Compound	Symmetry	System	Theory	Remark	Result
Sr3PbNiO6	R-3c	-	r2SCAN+U	without LO-TO splitting	highest zone-center phonon frequency 536 cm-1
AsNdOZn	P4/nmm, no. 129	positive charge carriers (holes)	DFT-HSE06	-	highest power factor over relaxation time (300 K) 25 ×10¹⁰ W/(m K² s); highest power factor over relaxation time (600 K) 53 ×10¹⁰ W/(m K² s); highest power factor over relaxation time (900 K) 76 ×10¹⁰ W/(m K² s)
Zn(NH3)2Se4	P21	-	r2SCAN + SOC	The undoped crystal's own electrons and holes change the coefficient by 10 μV/K or more up to 10¹⁸ per cm³ at 900 K, and the second set's often at heavier doping and lower temperature too. Those values hang on the gap, and on giving electrons and holes the same relaxation time. r2SCAN usually makes a gap too narrow. HSE06 gives these bands a gap of 1.80 eV	undoped Seebeck coefficient (best conducting, 600 K) -1050 μV/K; undoped Seebeck coefficient (best conducting, 900 K) -749 μV/K; undoped Seebeck coefficient (second, 600 K) -310 μV/K; undoped Seebeck coefficient (second, 900 K) -385 μV/K; undoped Seebeck coefficient (third, 600 K) 757 μV/K; undoped Seebeck coefficient (third, 900 K) 587 μV/K
MgO6PtSr3	R-3c, no. 167	for T = 300 K	DFT-r2SCAN	-	frequency below which heat is carried in 100 nm grains (50%) 84 cm-1; frequency below which heat is carried in 100 nm grains (90%) 208 cm-1
AlLa3MgS7	P6_3, no. 173	-	DFT-r2SCAN	-	largest Pockels coefficient 1.90 pm/V; largest n3r 28.4 pm/V; largest n3r over the permittivity along the field 1.42 pm/V
Cu2ZnGeSe2S2	Pmn21	-	DFT-r2SCAN	-	largest longitudinal e 0.06 C/m²; largest longitudinal d 0.5 pC/N; largest shear d 1.1 pC/N; size of hydrostatic d 1.0 pC/N; largest longitudinal g 4.8 mV m/N; largest thickness coupling k2 0.0 %
BaBiNa	P-62m, no. 189	-	r2SCAN and r2SCAN+rVV10	-	refractive indices for light polarised (across c) 3.071; refractive indices for light polarised (along c) 3.114
K2Au2SnS4	P-1	holes	HSE06 + SOC	-	Seebeck coefficient at 900 K (doping 1e+18 per cm³) 665 μV/K; Seebeck coefficient at 900 K (doping 1e+19 per cm³) 467 μV/K; Seebeck coefficient at 900 K (doping 1e+20 per cm³) 272 μV/K; Seebeck coefficient at 900 K (doping 1e+21 per cm³) 94 μV/K
NbO2	P-1, no. 2	-	DFT-r2SCAN	-	mean on site force constant (Nb) 376 N/m; mean on site force constant (O) 200 N/m
Cl5PbTl3	P4_1, no. 76	-	r2SCAN+rVV10 and r2SCAN	-	electron Frohlich coupling 4.71; electron polaron binding 99 meV; hole Frohlich coupling 6.88; mean longitudinal polar phonon 20 meV
Ba6PtS5	C2/m, no. 12	-	r2SCAN+rVV10	-	vibrational free energy (50 K) 22 meV/atom; vibrational free energy (100 K) 15 meV/atom; vibrational free energy (200 K) -11 meV/atom; vibrational free energy (298 K) -48 meV/atom; vibrational free energy (600 K) -208 meV/atom; vibrational free energy (1000 K) -479 meV/atom
BBaPd4	Pnma, no. 62	-	DFT-r2SCAN	-	resistivity rise at 300 K 0.37 % per K; resistivity at 77 K 4.3 μΩ cm; resistivity of 8nm wire along best of three axes at 300 K 34 μΩ cm; current weighted mean free path at 300 K 13 nm; Drude lifetime at 300 K 25 fs; electronic thermal conductivity by Wiedemann Franz at 300 K 30 W/(m K)
CoFeGe2O6	C2/c, no. 15	-	r2SCAN+U	-	vibrational free energy (50 K) 71 meV/atom; vibrational free energy (100 K) 70 meV/atom; vibrational free energy (200 K) 61 meV/atom; vibrational free energy (298 K) 46 meV/atom; vibrational free energy (600 K) -36 meV/atom; vibrational free energy (1000 K) -200 meV/atom
NbO4Yb	C2/c, no. 15	for T = 600 K	DFT-r2SCAN	-	lattice thermal conductivity 2.9 W/(m K); isotopically pure lattice thermal conductivity 2.9 W/(m K); lattice thermal conductivity in 100 nm grains 2.5 W/(m K); lattice thermal diffusivity 0.91 mm²/s; isochoric heat capacity 3.21 MJ/(m³ K); heat capacity weighted anharmonic linewidth percent of frequency 5.0
Zn2TaN3	Cmc21	-	DFT-r2SCAN	-	electron Frohlich coupling 0.963; electron polaron binding 70 meV; electron polaron mass 0.94 m_e; hole Frohlich coupling 1.37; hole polaron binding 100 meV; hole polaron mass 2.1 m_e
Ca2GaNbO6	C2/m	holes	HSE06 + SOC	-	Seebeck coefficient at 600 K (doping 1e+18 per cm³) 727 μV/K; Seebeck coefficient at 600 K (doping 1e+19 per cm³) 529 μV/K; Seebeck coefficient at 600 K (doping 1e+20 per cm³) 333 μV/K; Seebeck coefficient at 600 K (doping 1e+21 per cm³) 158 μV/K